Computed values

Compound	Space group	Case	Method	Remark	Result
W₃Cr	Fm3̄m	-	LDA	-	V/N 14.4 A^3/atom
CaAg₃In	I4mm	(100) surface, 10.3 Å film	rev-vdW-DF2	-	E_vac − EF 3.80 eV
ordered Sr₀.₇₅Ca₀.₂₅O	Pm3̄m	-	SevenNet-0 (machine-learned potential)	-	formation energy -2.79 eV/atom
TiPd₂Zn₃	P4mm	neutral vacancy on the Ti sublattice, 24-atom cell	HSE06	-	mean density of states in a window of roughly ±0.4 eV centred on EF 0.349 states/eV per atom; spin polarization near the Fermi level 2.81 %; net spin magnetic moment per cell 1.268 μB; largest local spin magnetic moment μ_spin 0.835 μB
H₂InCl₅	P1	-	LDA	-	calculated Eg 3.02 eV
Mg2CdSe2Te	Cmc21	-	HLE16	-	CBM effective mass 0.27 m_0
MnNi₆Al	P4/mmm	-	MACE-MPA-0 (machine-learned potential)	-	V/N 11.4 A^3/atom
Ir₇Zn	Fm3̄m	neutral Zn on the Ir site (next to 12 Ir), 32-atom cell	PBEsol	-	mean density of states in a window of roughly ±0.4 eV centred on EF 0.787 states/eV per atom
ordered InP₀.₁₂₅As₀.₃₇₅Sb₀.₅	Pm	neutral vacancy on the In sublattice (site 5 of 8), 32-atom cell, from the pure elements	PBEsol	-	formation energy 2.37 eV
YAgS₂	P2/m	(100) surface, 6.5 Å film	r2SCAN	-	calculated smallest direct gap 2.385 eV
Sr₃Pd₂Ge₄	-	(110)-oriented slab, about 8 Å thick (on the ordered crystal's own axes), with Pt for the outermost Pd	r2SCAN	-	E_vac − EF 3.44 eV
ordered Sn₀.₄Si₀.₁Ge₀.₅	Cm	neutral Si on the Sn site (site 2 of 4), 30-atom cell, from the pure elements	PBEsol	-	formation energy 0.13 eV
Ga₄B₂P₄SbAs	C222	-	r2SCAN	-	CBM effective mass 0.31 m_0
TiNbMo₂N₄	P6̄m2	(112̄0) surface, 5.7 Å film	r2SCAN	-	mean density of states in a window of roughly ±0.2 eV centred on EF 0.598 states/eV per atom
ordered InSe₀.₅S₀.₅	P3m1	-	LDA	-	calculated largest gap near EF 0.262 eV; calculated gap between the highest occupied and lowest unoccupied levels 0.262 eV
SrPtZn	-	(101̄0)-oriented slab, about 12 Å thick (on the ordered crystal's own axes), with La for the outermost Sr	HSE06	doubtful	mean density of states in a window of roughly ±0.2 eV centred on EF 0.377 states/eV per atom
MgPd₅Te	P4/mmm	-	SOGGA	-	mean density of states in a window of roughly ±0.4 eV centred on EF 0.306 states/eV per atom
Ca₅AuSi₂	Fmmm	substitutional Hf on the Ca site (site 2 of 3), 1 in 20	r2SCAN	-	unit-cell edge length a 10.64 Å; b 10.74 Å; c 14.97 Å; average distance from the dopant site to its 5 nearest neighbors 2.851 Å; per-atom volume change ΔV/V0 -1.954 %
rhombohedral double perovskite Ba₂BiSbO₆	-	-	rMS-RPBEl	-	energy of mixing ΔE_mix (reference states: BaBiO₃ and BaSbO₃, both in space group R3̄) -119.7 meV/atom
CuCo₃Ni₂S₈	R3m	neutral Cu on the Co site, 28-atom cell	r2SCAN+rVV10	-	mean density of states in a window of roughly ±0.4 eV centred on EF 0.490 states/eV per atom
Al₂B₄SbPAs₄	Cm	-	HSE06	-	formation energy -0.06 eV/atom
NbMo₃S₈	Cm	isolated sheet, 2 layers	rVV10	-	energy of cleavage 0.52 J/m2
Au₆Ag₅Sn	C2/m	(010) surface, 4.4 Å film	vdW-DF-C09	doubtful	mean density of states in a window of roughly ±0.2 eV centred on EF 0.386 states/eV per atom
Ta₂WMn	Pmma	-	r2SCAN+rVV10	-	V/N 15.4 A^3/atom
Ta₂Nb₂CN₃	P3̄m1	(112̄0) surface, 7.7 Å film	PET-OMAD-S (machine-learned potential)	-	E_surf 2.47 J/m2
MAX-phase Ti₂GaN	-	substitutional Fe on the Ga site, 1 in 8	N12	-	mean density of states in a window of roughly ±0.4 eV centred on EF 0.497 states/eV per atom; spin polarization near the Fermi level -3.42 %; largest local spin magnetic moment μ_spin 1.900 μB
cubic ReO3	Pm-3m	As substituting for O, 1 in 24	PBEsol	doubtful	substitutional energy 4.87 eV
CoIrGeSi3	Cm	-	optB88-vdW	-	calculated Eg 0.00 eV
PbHfO3	R-3	(11-20) surface, 8.5 Å film	PET-OMat-S (machine-learned potential)	-	E_surf 0.70 J/m2
Mg₅Cu	-	(101̄0)-oriented slab, about 9 Å thick ({11-20} on the underlying hexagonal axes), with Zn for the outermost Mg	r2SCAN	doubtful	mean density of states in a window of roughly ±0.2 eV centred on EF 0.389 states/eV per atom
ordered Ba₂SrAl₀.₅Ga₀.₅O	I4/mmm	-	r2SCAN	-	formation energy -1.27 eV/atom
NiAs-type baria	P6₃/mmc	substitutional Lu on the Ba site, 1 in 18	AM05	doubtful: it includes the strain energy of another functional's geometry	substitutional energy -0.37 eV